First-principles data

Calculations on a W atom (in Cl3OW; bonded to O and 3 Cl, and to 2 Mo of the surface) of reacted WOCl4 (split into Cl3OW (on Mo) and Cl (on Mo)) on clean Mo(110) surface (surface concentration Γ = 0.89 nm⁻²) with r2SCAN+rVV10 (remark: other products may be lower) yield a bond distance R(W–O) of 1.82 Å, a shortest W–Cl bond length of 2.29 Å, a longest W-Cl bond distance of 2.79 Å, a shortest W–Mo bond length to the surface of 2.58 Å, a max. W-Mo bond length (adsorbate-substrate) of 2.63 Å and a height along the surface normal, measured from the adsorbate-free slab's topmost heavy atom of 2.2 Å.